Calculated properties

1. a-SiO2 (4.1 OH/nm²), F atom (bonded to Ti; accepting an H bond from O; one of 4 alike) of intact adsorbed TiF4, areal coverage of 0.69 per square nanometer: r2SCAN ΔSCF on r2SCAN+rVV10 geometries (remark: not checked against measurements; one small patch, and a learned potential made the glass; the surface is metastable, as it has a lower form) F 1s core-electron binding energy shift (ΔCEBE) relative to F bound to Ti in an isolated TiF4 molecule -2.31 eV, initial-state F 1s chemical shift referenced to Ti-bonded F in the free TiF4 molecule -1.41 eV, final-state effect on the F 1s core-electron binding energy shift from F bonded to Ti in gaseous TiF4 -0.90 eV
2. pristine (-111) facet of m-HfO2, F atom (in F5Mo; bonded to Mo, and to Hf of the surface; one of 2 alike) of reacted MoF6 (split into F5Mo (on Hf and O) and F (on Hf)), areal coverage of 0.76 per square nanometer: HSE06 ΔSCF on r2SCAN+rVV10 geometries (remark: not checked against measurements; other products may be lower) F 1s core-electron binding energy shift (ΔCEBE) relative to F bound to Mo in an isolated MoF6 molecule -2.52 eV